DFT results

compound  system  functional  remark  result
Ru(0001), with a quarter layer of O in hcp hollows (2×2)  band of the C-H stretch of CH2 bonded to C and two Ru (the lower in wavenumber of 2 such; one mode per cell) at the reacting site after the step ZnEt2 → ZnEt* + Et*, 1.0 nm² surface cell  r2SCAN+rVV10  the product may have lower forms  mean length of the stretching bonds 1.119 Å; Cartesian force constant between the bond's two atoms (along the bond) 23.5 eV/Å²
hydroxylated α-cristobalite SiO2(101) (single silanols, 4.9 OH/nm²)  band of the antisymmetric N-C stretch of CH3 bonded to N (3 modes per cell) at the reacting site after the step La-O-H* + Hf(NMe2)4 → La-O-Hf(NMe2)3* + HNMe2 (earlier: LaCp3 binds at O-H and loses Cp as CpH, then H2O replaces the grafted group's Cp with OH, releasing CpH (twice)), 1.6 nm² surface cell  rev-vdW-DF2  other bonds also changed, which the equation doesn't show; the product may have lower forms  mean length of the stretching bonds 1.457 Å
OH-terminated amorphous InGaZnO4 (6.9 OH nm⁻²)  band of the Si-O stretch of O bonded to Ga and Si (one mode per cell) at the reacting site after the step O-H* + Si2Cl6 → O-Si(SiCl3)Cl2* + HCl (SiCl3 = trichlorosilyl), 1.2 nm² surface cell  rev-vdW-DF2  one small patch, and a learned potential made the glass; the product may have lower forms  mean length of the stretching bonds 1.605 Å
(2×1) Si(001) with H termination everywhere else  band of the antisymmetric Si-H stretch of SiH3 bonded to Si (2 modes per cell) at the reacting site after the step SiH3Cl(g) → SiH3* + Cl* (at the two atoms of one dimer (bare Si and bare Si)), 2.4 nm² surface cell  rev-vdW-DF2  the product may have lower forms  mean length of the stretching bonds 1.496 Å
NH2/NH-terminated β-Si3N4(0001) (6.0 NH2 nm⁻², 6.0 NH nm⁻²)  band of the antisymmetric Si-N stretch of N bonded to Hf and two Si (one mode per cell) at the reacting site after the step N-H* + HfCl4 → N-HfCl3* + HCl, 1.5 nm² surface cell  PBEsol  the product may have lower forms  mean length of the stretching bonds 1.708 Å
OH-covered monoclinic HfO2(-111) (2.3 terminal OH nm⁻², 2.3 bridging OH nm⁻²)  band of the Hf-F stretch of F bonded to Hf and W (mixed with the symmetric Hf-O stretch of OH bonded to two Hf; the higher in wavenumber of 2 such; 2 modes per cell) at the reacting site after the step O-H* + WF6 → O-WF5* + HF, 1.3 nm² surface cell  rev-vdW-DF2  other bonds also changed, which the equation doesn't show; the product may have lower forms  mean length of the stretching bonds 2.113 Å
amorphous Al2O3 with 7.2 F atoms/nm²  band of the antisymmetric Al-F stretch of F bonded to two Al (one mode per cell), 1.1 nm² surface cell  PBEsol  one small patch, and a learned potential made the glass  mean length of the stretching bonds 1.791 Å